DFT results

crystal & symmetry & system & functional & remark & result \\
\hline
MnO$_6$Sr$_2$Ti & Fm$\bar{3}$m, No. 225 & at a temperature of 300 K & r²SCAN+U & - & lattice thermal conductivity 10 W/mK; isotopically pure lattice thermal conductivity 10 W/mK; lattice thermal conductivity κ$_L$ for 100 nm grains 8.1 W/mK; lattice heat diffusivity 3.6 mm²/s; heat capacity at constant volume (C$_v$) 2.86 MJ/(m³ K); specific-heat-weighted anharmonic phonon linewidth in percent of frequency 2.2 \\
CsMnP & P4/nmm, No. 129 & at a temperature of 600 K & r²SCAN+rVV10 & - & lattice contribution to the thermal conductivity parallel to a 2.2 W/mK; phonon thermal conductivity along b 2.2 W/mK; κ$_L$,c 0.57 W/mK \\
CuLa$_4$LiO$_8$ & Cmmm, No. 65 & - & HSE06 & - & high-frequency dielectric constant 4.69; refractive index 2.17; Δn 0.051; reflectivity below the band gap 0.136; electronic dipole polarizability 24.1 Å³ per formula unit \\
O$_3$TiTl$_2$ & Pnma, No. 62 & p-type transport & r²SCAN + SOC & - & thermoelectric power at 900 K and a carrier density of 1e+18 cm⁻³ 791 μV K⁻¹; thermoelectric power at 900 K and a carrier density of 1e+19 cm⁻³ 593 μV K⁻¹; thermoelectric power at 900 K and a carrier density of 1e+20 cm⁻³ 394 μV K⁻¹; thermoelectric power at 900 K and a carrier density of 1e+21 cm⁻³ 190 μV K⁻¹ \\
MgFe2O5 & Cmcm & - & r²SCAN+U & - & average on-site IFC (Mg) 165 N/m; average on-site IFC (Fe) 337 N/m; average on-site IFC (O) 191 N/m \\
Na$_2$O$_3$Te & P2$_1$/c, No. 14 & - & r²SCAN & - & wavenumber of the most intense infrared band 633 1/cm; IR intensity of the most intense mode 739 km/mol; ΣI_IR 2564 km/mol; highest infrared-active longitudinal optical mode frequency 745 1/cm \\
Ag$_2$Si$_2$Sr & I4/mmm, No. 139 & - & r²SCAN & - & α$_V$/3 at 100 K 12.2 ppm/°C; α$_V$/3 at 200 K 15.9 ppm/°C; α$_V$/3 at room temperature 16.9 ppm/°C; α$_V$/3 at 400 K 17.3 ppm/°C; α$_V$/3 at 500 K 17.6 ppm/°C; α$_V$/3 at 700 K 17.8 ppm/°C \\
AuS$_2$Sb$_2$ & P2$_1$/m, No. 11 & p-type transport & r²SCAN + SOC & The undoped crystal's own electrons and holes change the coefficient by 10 μV/K or more up to 10²¹ per cm³ at 300 K, up to 10²¹ at 600 K and up to 10²¹ at 900 K, and the second set's often at heavier doping and lower temperature too. Those values hang on the overlap, and on giving electrons and holes the same relaxation time. r2SCAN can close a real gap. HSE06 gives these bands no gap & thermoelectric power at room temperature and a carrier density of 1e+18 cm⁻³ 4 μV K⁻¹; thermoelectric power at room temperature and a carrier density of 1e+19 cm⁻³ 4 μV K⁻¹; thermoelectric power at room temperature and a carrier density of 1e+20 cm⁻³ 4 μV K⁻¹; thermoelectric power at room temperature and a carrier density of 1e+21 cm⁻³ 1 μV K⁻¹ \\
CuPt-ordered AsGa$_2$P & - & - & HSE06 + SOC & - & intrinsic thermopower at 900 K with a scattering rate proportional to the density of states -360 μV K⁻¹ \\
Ac$_2$O$_3$ & P$\bar{3}$m1, No. 164 & p-type transport & r²SCAN + SOC & - & thermoelectric power at 600 K and a carrier density of 1e+18 cm⁻³ 813 μV K⁻¹; thermoelectric power at 600 K and a carrier density of 1e+19 cm⁻³ 614 μV K⁻¹; thermoelectric power at 600 K and a carrier density of 1e+20 cm⁻³ 416 μV K⁻¹; thermoelectric power at 600 K and a carrier density of 1e+21 cm⁻³ 220 μV K⁻¹ \\
Ca$_6$FGe$_2$N & Fm$\bar{3}$m, No. 225 & electrons as charge carriers & HSE06 + SOC & - & thermoelectric power at 600 K and a carrier density of 1e+18 cm⁻³ -462 μV K⁻¹; thermoelectric power at 600 K and a carrier density of 1e+19 cm⁻³ -271 μV K⁻¹; thermoelectric power at 600 K and a carrier density of 1e+20 cm⁻³ -114 μV K⁻¹ \\
AgBO$_4$Si & I$\bar{4}$, No. 82 & at a temperature of 300 K & r²SCAN & - & median free path ℓ of the phonons that carry heat 8.0 nm; median v$_g$ of heat-carrying phonons 3.2 km s⁻¹; median relaxation time of heat-carrying phonons 4.7 ps \\
PSTb & Pnma, No. 62 & at a temperature of 600 K & r²SCAN & - & force from third-order IFCs as % of that from second-order IFCs at classical thermal displacements 23; percentage share of four-phonon interactions in the scattering of heat-conducting phonons 9; Wigner coherence term as a percentage of total κ$_L$ 7 \\
Ba$_6$PdS$_5$ & C2/m, No. 12 & - & r²SCAN+rVV10 & - & average frequency weighted by the Ba partial VDOS 86 1/cm; average frequency weighted by the Pd partial VDOS 69 1/cm; average frequency weighted by the S partial VDOS 175 1/cm \\
BiTe$_3$Y & R3m, No. 160 & - & r²SCAN and r²SCAN+rVV10 & signs depend on the cell's orientation & electronic term of the EO tensor element r$_{33}$ 7.90 pm/V; electronic term of the EO tensor element r$_{22}$ -3.92 pm/V; electronic term of the EO tensor element r$_{51}$ -2.68 pm/V; electronic term of the EO tensor element r$_{13}$ -2.00 pm/V \\
Ba$_8$In$_8$O$_{19}$ & Cm, No. 8 & - & r²SCAN & - & largest longitudinal component of the piezoelectric stress tensor in any direction 0.44 C/m2; longitudinal d$_{max}$ 5.0 pC/N; largest shear component of the piezoelectric strain tensor 9.6 pC/N; magnitude of the hydrostatic piezoelectric strain constant 2.4 pC/N; maximum longitudinal piezoelectric voltage coefficient 36.5 mV m/N; (k_t²)_max 1.0 % \\
Ca2Hf3O8 & C2/m & at 300 K & r²SCAN & - & median free path ℓ of the phonons that carry heat 60 nm; median v$_g$ of heat-carrying phonons 2.8 km s⁻¹; median relaxation time of heat-carrying phonons 21 ps \\
IrNbSi & Pnma, No. 62 & electrons as charge carriers & HSE06 + SOC & - & thermoelectric power at room temperature and a carrier density of 1e+18 cm⁻³ -1 μV K⁻¹; thermoelectric power at room temperature and a carrier density of 1e+19 cm⁻³ -1 μV K⁻¹; thermoelectric power at room temperature and a carrier density of 1e+20 cm⁻³ -2 μV K⁻¹; thermoelectric power at room temperature and a carrier density of 1e+21 cm⁻³ -7 μV K⁻¹ \\
Ag2S & Cmcm & - & r²SCAN + SOC & - & Seebeck coefficient along a at zero doping and T = 900 K -593 μV K⁻¹; Seebeck coefficient S$_b$ of the undoped material at 900 K 188 μV K⁻¹; Seebeck coefficient along c at zero doping and T = 900 K -648 μV K⁻¹ \\
AgAlSSe & Cc, No. 9 & - & r²SCAN & signs depend on the cell's orientation & electronic term of the EO tensor element r$_{51}$ 0.86 pm/V; electronic term of the EO tensor element r$_{42}$ -0.82 pm/V; electronic term of the EO tensor element r$_{13}$ 0.80 pm/V; electronic term of the EO tensor element r$_{23}$ -0.77 pm/V; electronic term of the EO tensor element r$_{53}$ 0.38 pm/V; electronic term of the EO tensor element r$_{31}$ 0.39 pm/V \\
Ca$_3$NaO$_6$Ru & R$\bar{3}$c, No. 167 & - & r²SCAN & - & √⟨u²⟩ per Cartesian component for Na at 298 K 0.093 Å; √⟨u²⟩ per Cartesian component for Ca at 298 K 0.080 Å; √⟨u²⟩ per Cartesian component for Ru at 298 K 0.057 Å; √⟨u²⟩ per Cartesian component for O at 298 K 0.083 Å \\
AgCsF$_3$ & I4/mcm, No. 140 & at a temperature of 300 K & r²SCAN & - & lattice contribution to the thermal conductivity parallel to a 1.2 W/mK; phonon thermal conductivity along b 1.2 W/mK; κ$_L$,c 2.5 W/mK \\
Al$_2$MgS$_4$ & R$\bar{3}$m, No. 166 & - & r²SCAN+rVV10 & - & √⟨u²⟩ per Cartesian component for Mg at 298 K 0.107 Å; √⟨u²⟩ per Cartesian component for Al at 298 K 0.093 Å; √⟨u²⟩ per Cartesian component for S at 298 K 0.095 Å \\
Al$_4$As$_3$Sb & P$\bar{4}$3m, No. 215 & p-type transport & r²SCAN + SOC & The undoped crystal's own electrons and holes change the coefficient by 10 μV/K or more up to 10¹⁸ per cm³ at 900 K, and the second set's often at heavier doping and lower temperature too. Those values hang on the gap, and on giving electrons and holes the same relaxation time. r2SCAN usually makes a gap too narrow. HSE06 gives these bands a gap of 1.21 eV & thermoelectric power at 900 K and a carrier density of 1e+18 cm⁻³ 628 μV K⁻¹; thermoelectric power at 900 K and a carrier density of 1e+19 cm⁻³ 458 μV K⁻¹; thermoelectric power at 900 K and a carrier density of 1e+20 cm⁻³ 269 μV K⁻¹; thermoelectric power at 900 K and a carrier density of 1e+21 cm⁻³ 124 μV K⁻¹ \\
OScTi & P4/nmm, No. 129 & - & r²SCAN & - & net magnetic moment μ 0.00 μB per atom \\
AsIrSe & Pca2$_1$, No. 29 & - & r²SCAN & - & maximum phonon frequency 299 1/cm; maximum ω$_{LO}$(Γ) 299 1/cm; phonon band center 201 1/cm; Debye temperature θ$_D$ from the average phonon frequency 385 K; largest frequency gap in the phonon band structure 0 1/cm; vibrational zero-point energy 37.3 meV atom⁻¹ \\
O$_3$SrZr & P4mm, No. 99 & - & HSE06 & - & high-frequency dielectric constant 3.95; refractive index 1.99; Δn 0.008; reflectivity below the band gap 0.109; electronic dipole polarizability 8.48 Å³ per formula unit \\
CuFeV4O12 & C2 & - & r²SCAN+U and HSE06 & - & C$_{11}$ 117 GPa; C$_{12}$ 50.5 GPa; C$_{13}$ 50.9 GPa; C$_{22}$ 93.4 GPa; C$_{23}$ 47.4 GPa; C$_{33}$ 109 GPa \\
AgBSe2 & C2/c & - & HSE06 + SOC & - & largest principal value of the undoped σ/τ tensor at 900 K 0.00011 ×10¹⁸ per Ω m s; undoped electrical conductivity over relaxation time along the second principal axis at 900 K 8.5e-05 ×10¹⁸ per Ω m s; undoped conductivity-to-relaxation-time ratio in the third most conductive principal direction at 900 K 4.6e-05 ×10¹⁸ per Ω m s \\
As$_2$Co$_7$O$_{12}$ & Imma, No. 74 & at a temperature of 600 K & r²SCAN+U & - & ω at 50% κ$_{ph}$ accumulation (100 nm grains) 78 1/cm; ω at 90% κ$_{ph}$ accumulation (100 nm grains) 156 1/cm \\
CrKSe$_2$ & R$\bar{3}$m, No. 166 & at a temperature of 300 K & r²SCAN & - & force from third-order IFCs as % of that from second-order IFCs at classical thermal displacements 19; percentage share of four-phonon interactions in the scattering of heat-conducting phonons 12; Wigner coherence term as a percentage of total κ$_L$ 2 \\
C14 TiZn$_2$ & P6$_3$/mmc, No. 194 & - & PBEsol & - & ω$_p$ for majority-spin electrons 1.7 eV; majority-spin electronic density of states N_↑(E$_F$) 0.16 per eV per atom; λ$_{ep}$ for majority-spin carriers 0.22; electron–phonon transport coupling constant λ$_{tr}$ for majority-spin carriers 0.22; ω$_p$ for minority-spin electrons 2.3 eV; density of states at the Fermi energy in the minority spin channel 0.38 per eV per atom \\